Calculated properties

ordered TiTa2.5Nb0.5 in I4/mmm; r2SCAN; average partial charge on titanium by Bader partitioning: 0.97 e; average partial charge on tantalum by Bader partitioning: -0.38 e; average partial charge on niobium by Bader partitioning: -0.02 e